PbZrO3 (space group Pbam), Bi on Pb's site, on the 4h site with 8 O neighbours at a mean 2.73 Å by r²SCAN (remark: this charge state isn't settled) => Bi–O nearest-neighbour bond length for charge +3 2.25 Å, off-centre displacement of the Bi atom at charge +3 0.61 Å, Bi–O nearest-neighbour bond length for charge +1 2.21 Å, off-centre displacement of the Bi atom at charge +1 0.22 Å, Bi–O nearest-neighbour bond length for charge -5 3.07 Å, off-centre displacement of the Bi atom at charge -5 0.98 Å
Y₃Al₅O₁₂ garnet, bismuth at the aluminum position, Wyckoff 16a site, 6-fold coordinated by O, mean neighbour distance 1.92 Å by HSE => Bi–O nearest-neighbour bond length for charge +2 2.05 Å, off-centre displacement of the Bi atom at charge +2 0.00 Å, Bi–O nearest-neighbour bond length for charge 0 2.25 Å, off-centre displacement of the Bi atom at charge 0 0.00 Å
argutite (germanium oxide), bismuth at the germanium position by r²SCAN => Bi–O nearest-neighbour bond length for charge 0 2.10 Å, off-centre displacement of the Bi atom at charge 0 0.00 Å, Bi–O nearest-neighbour bond length for charge -1 2.15 Å, off-centre displacement of the Bi atom at charge -1 0.19 Å